Calculated properties

Compound, System, Method, Remark, Result
Na_1 on Mo(110), -, r2SCAN+rVV10, this method missed its lab check on metal adatoms, energy change on adsorbing an isolated atom on the surface (negative if bound) -2.248 eV
CuAu-ordered Ga₀.₅Al₀.₅As, "cerium substitutional on gallium (Ce_Ga), an ordered alloy, with the pure elements as reservoirs", rev-vdW-DF2 with HSE06 band edges, not checked against measurements, "midgap formation energy 0.76 eV; energetically most favorable charge state, Fermi level halfway between VBM and CBM 0.00 e"